brannerite-type V2MgO6 (001) surface (space group C2/m) by r²SCAN+rVV10 => E_vac − E_VBM 7.38 eV
indium aluminum fluoride InAlF4 (space group Pnma), (010)-oriented surface by r²SCAN => E_vac − E_VBM 4.69 eV
Mg2TeSe (11-20) surface (space group R3m) by r²SCAN => E_vac − E_VBM 5.97 eV
K16Hg5Te8 (space group P4/mmm), (118) surface by r²SCAN+rVV10 => E_vac − E_VBM 3.65 eV
mercury zinc beryllium telluride HgZn4BeTe6 (space group P-42_1m), (103)-oriented surface by r²SCAN+rVV10 => E_vac − E_VBM 5.39 eV
CdBeTe2 (space group Pca21), (010) surface by r²SCAN+rVV10 => E_vac − E_VBM 5.56 eV
Cs2Sr3Ti4O11F2 (space group I4/mmm), (001) surface by r²SCAN+rVV10 => E_vac − E_VBM 2.72 eV
AlSiTe3 (0001) surface (space group P-31m) by r²SCAN+D4 => E_vac − E_VBM 5.58 eV
aluminum vanadium oxide AlVO4 (space group Cmcm), (011)-oriented surface by r²SCAN => E_vac − E_VBM 8.19 eV
scandium sulfide Sc2S3 (space group Fddd), (010)-oriented surface by r²SCAN => E_vac − E_VBM 5.83 eV
TlHfO(AsO4) (space group Pna21), (210) surface by r²SCAN => E_vac − E_VBM 6.24 eV
Na4HgTe2 (space group P4/mmm), (101) surface by r²SCAN+rVV10 => E_vac − E_VBM 3.75 eV
zinc tin tantalum oxide Zn2Sn3Ta2O13 (space group P-1), (001)-oriented surface by r²SCAN => E_vac − E_VBM 6.63 eV
calcium iron oxide CaFeO2 (space group R-3m), (10-14)-oriented surface by r²SCAN => E_vac − E_VBM 2.21 eV
GaYCaGeO6 (010) surface (space group Pc) by r²SCAN+rVV10 => E_vac − E_VBM 6.67 eV
chalcopyrite AlInAs2 (110) surface (space group I-42d) by r²SCAN+rVV10 => E_vac − E_VBM 5.41 eV
MgGeV2O8 (space group C2/m), (112) surface by r²SCAN => E_vac − E_VBM 8.12 eV
β-SiC (110) surface by r²SCAN+rVV10 => E_vac − E_VBM 5.70 eV [experimental value: SiC (cubic, F-43m): ionisation energy = 7 eV (photoemission threshold)]
sodium iron oxide Na2FeO4 (space group Cmcm), (111)-oriented surface by r²SCAN+U+rVV10 => E_vac − E_VBM 6.05 eV
Be2InSi2N5 (space group C2), (101) surface by r²SCAN => E_vac − E_VBM 5.54 eV
Na3KSiO4 (101) surface (space group P-1) by r²SCAN => E_vac − E_VBM 3.89 eV
Cs2SH2Se (101) surface (space group P4_2/m) by r²SCAN+rVV10 => E_vac − E_VBM 4.68 eV
SnSe2O6 (100) surface (space group Pa-3) by r²SCAN+rVV10 => E_vac − E_VBM 7.65 eV
magnesium platinum oxide MgPt3O6 (space group Cmmm), (021)-oriented surface by r²SCAN => E_vac − E_VBM 5.97 eV